DFT results

We ran HSE06 on NaLi2NbO4 in Pnma and found that its average volume per atom is 12.7 A^3/atom.
We ran PBEsol on Li3Ti4O9 in C2/m and found that its average volume per atom is 9.7 A^3/atom.